DFT results

When layered perovskite MoO4Sr2 [I4/mmm] is calculated with PBE, the density of states within about 0.2 eV of the Fermi energy is 0.373 states/eV per atom.
When CuIn2 [Fm-3m] is calculated with AM05, the density of states within about 0.2 eV of the Fermi energy is 0.335 states/eV per atom and the average band velocity magnitude at EF is 12.82 10⁵ m/s.
When Sr2TiMnO6 [P4/mmm] (+4.5% shear strain between [110] and [001]) is calculated with LDA (remark: not the ground state; doubtful), the density of states within about 0.2 eV of the Fermi energy is 0.115 states/eV per atom and the spin polarization around the Fermi energy is 87.50 %.
When BrSbTe [P-6m2] is calculated with PBE, the density of states within about 0.2 eV of the Fermi energy is 0.661 states/eV per atom.
When a sheet of CrTe2 (+0.8% uniaxial strain along a shortest lattice vector) is calculated with LDA, the density of states within about 0.2 eV of the Fermi energy is 0.632 states/eV per atom, the spin polarization around the Fermi energy is 71.63 %, the maximum site-projected spin moment is 2.955 Bohr magnetons, the strain energy is 0.350 meV/atom and the uniaxial stress (tension positive) is 0.370 N/m.
We ran PBE on ordered Ni2Si0.5Ge0.5 [P-6m2] (on the lattice of Pd4SiGe) and found that its density of states within about 0.2 eV of the Fermi energy is 0.800 states/eV per atom.
We ran r2SCAN on O4TiV [I-4m2] (+3.6% uniaxial strain along [001]) and found that its density of states within about 0.2 eV of the Fermi energy is 0.574 states/eV per atom, its spin polarization around the Fermi energy is 100 % and its maximum site-projected spin moment is 1.069 Bohr magnetons.
We ran PBE on Hf2N4NbTi [R3m] (-2% biaxial strain in the (0001) plane) and found that its density of states within about 0.2 eV of the Fermi energy is 0.336 states/eV per atom.
When ordered Mg0.2Cd0.8Ag [P4/mmm] is calculated with TPSS, the density of states within about 0.2 eV of the Fermi energy is 0.253 states/eV per atom.
We ran PBEsol on InNiSbZn [P3m1] (+1.5% biaxial strain in the (0001) plane, other dimensions held) and found that its density of states within about 0.2 eV of the Fermi energy is 0.409 states/eV per atom, its average band velocity magnitude at EF is 7.451 10⁵ m/s, its strain energy is 5.354 meV/atom and its mean in-plane stress (negative in compression) is 2.757 GPa.
When CoAl [R-3m] is calculated with LDA (VWN), the density of states within about 0.2 eV of the Fermi energy is 0.907 states/eV per atom, the average band velocity magnitude at EF is 2.585 10⁵ m/s, the spin polarization around the Fermi energy is -39.50 % and the maximum site-projected spin moment is 1.314 Bohr magnetons.
We ran PBEsol on Gd2Ge2Mg [P4/mbm] and found that its density of states within about 0.2 eV of the Fermi energy is 0.338 states/eV per atom, its spin polarization around the Fermi energy is -4.47 % and its maximum site-projected spin moment is 6.822 Bohr magnetons.
When AuCu6 [R-3m] is calculated with LDA (VWN), the density of states within about 0.2 eV of the Fermi energy is 0.299 states/eV per atom.
When CGeSiSn [R3m] is calculated with PBEsol, the density of states within about 0.2 eV of the Fermi energy is 0.050 states/eV per atom.
When GeIrPd [P4/nmm] is calculated with WC, the density of states within about 0.2 eV of the Fermi energy is 0.662 states/eV per atom.
When CaCrLu2O6 [R-3] is calculated with PBEsol, the density of states within about 0.2 eV of the Fermi energy is 0.535 states/eV per atom, the spin polarization around the Fermi energy is 100 % and the maximum site-projected spin moment is 1.882 Bohr magnetons.
When ZnSbBiSe [P4/nmm] (at 3 GPa) is calculated with revTPSS, the density of states within about 0.2 eV of the Fermi energy is 0.250 states/eV per atom.
When Cu2GeSiSr2 [Pmm2] is calculated with vdW-DF2, the density of states within about 0.2 eV of the Fermi energy is 0.712 states/eV per atom.
We ran PBE on Fe3Ni5Zn2 [P4/mmm] (+1.5% biaxial strain in the (001) plane, other dimensions held) and found that its density of states within about 0.2 eV of the Fermi energy is 0.630 states/eV per atom, its spin polarization around the Fermi energy is -42.42 %, its maximum site-projected spin moment is 2.730 Bohr magnetons, its strain energy is 5.083 meV/atom and its mean in-plane stress (negative in compression) is 4.939 GPa.
We ran LDA on ZrSeTe [P-6m2] and found that its density of states within about 0.2 eV of the Fermi energy is 0.420 states/eV per atom.
When ordered W0.8Mo0.2N [P-6m2] (+1% uniaxial strain along [0001]) is calculated with PBEsol, the density of states within about 0.2 eV of the Fermi energy is 0.515 states/eV per atom, the strain energy is 1.539 meV/atom and the uniaxial normal stress (compression negative) is 5.770 GPa.
We ran PBEsol on a sheet of HfNbSe4 and found that its density of states within about 0.2 eV of the Fermi energy is 0.417 states/eV per atom.
We ran PBEsol on CdCuO2 [P4/mmm] and found that its density of states within about 0.2 eV of the Fermi energy is 0.582 states/eV per atom, its average band velocity magnitude at EF is 3.526 10⁵ m/s, its Voigt–Reuss–Hill shear modulus is 39.57 GPa, its aggregate Young's modulus Y (VRH) is 109.8 GPa, its elastic stiffness constant C11 is 218.3 GPa and its elastic stiffness constant C12 is 130.3 GPa.
We ran LDA on HfN3Zr2 [Immm] and found that its density of states within about 0.2 eV of the Fermi energy is 0.327 states/eV per atom.
When EuAgBi [P63/mmc] is calculated with PBE (remark: doubtful), the density of states within about 0.2 eV of the Fermi energy is 0.127 states/eV per atom and the spin polarization around the Fermi energy is 51.29 %.
We ran r2SCAN on CN4Nb4Ta [Amm2] (at 4 GPa) and found that its density of states within about 0.2 eV of the Fermi energy is 0.305 states/eV per atom.
When BaMnPSb [I4/mmm] is calculated with PBE (remark: doubtful), the density of states within about 0.2 eV of the Fermi energy is 0.298 states/eV per atom.
We ran PW91 on Ag2Au3In2Sn2 [Imm2] and found that its density of states within about 0.2 eV of the Fermi energy is 0.357 states/eV per atom.
When Au2CuSn [C2/m] (at 0.5 GPa) is calculated with PBE, the density of states within about 0.2 eV of the Fermi energy is 0.269 states/eV per atom and the average band velocity magnitude at EF is 8.828 10⁵ m/s.
When B2 AgMg (+3% biaxial strain in the (001) plane, other dimensions held) is calculated with PBEsol, the density of states within about 0.2 eV of the Fermi energy is 0.292 states/eV per atom and the average band velocity magnitude at EF is 12.42 10⁵ m/s.
We ran revPBE on Ni2PdPt [Pmmm] and found that its density of states within about 0.2 eV of the Fermi energy is 1.442 states/eV per atom, its average band velocity magnitude at EF is 2.605 10⁵ m/s, its spin polarization around the Fermi energy is -66.37 % and its maximum site-projected spin moment is 0.765 Bohr magnetons.
When CoIrNiSi6 [Imm2] is calculated with PBEsol, the density of states within about 0.2 eV of the Fermi energy is 0.262 states/eV per atom.